Calculated properties

amorphous InGaZnO$_4$ cooled from the melt at 3 K/ps, O atom (bonded to 3 In and 1 Zn; 3.69 Å from the defect) at interstitial H (charge -1; as H on metal; nearest metals Zn at 1.8 Å, In at 2.0 Å, Zn at 2.1 Å, Ga at 3.1 Å and Ga at 3.4 Å); HSE06 on r2SCAN geometries (remark: such values missed their lab check; a learned potential made the glass; usually not the lowest form at this charge; includes a lasting rearrangement of the glass); ¹⁷O QCC (C_Q): 2.67 MHz
amorphous SiO2 with 4.1 OH per nm², reaction O-H* + Ru(PhEt)(Et-chd) → O-Ru(PhEt)(Et-chd·H)* (Ru(PhEt)(Et-chd) = (1-ethyl-1,4-cyclohexadiene)(ethylbenzene)ruthenium) at a full inhibitor layer of trimethoxy(propyl)silane (bound by Si(nPr)(OMe)3 + H* → SiC5H13O2* + CH4O; 2.8 per nm²), less one molecule per cell,, 1.45 nm² cell, gas at 10 Pa; transition-state theory on rev-vdW-DF2//r2SCAN+rVV10 (remark: not checked against measurements; from a constrained structure, not a true saddle; one patch of a glass that a learned potential made; the slab has a lower form; with estimated vibrations); Arrhenius activation energy referenced to the adsorbed state at 250 °C: 2.35 eV; log10 of the rate constant from the adsorbed state in s⁻¹ at 250 °C: -9.6; decadic logarithm of the reverse reaction rate constant, k in s⁻¹, at 250 °C: 2.6; base-10 logarithm of the per-site forward rate in s⁻¹ at 250 °C, assuming no reverse reaction: -17.1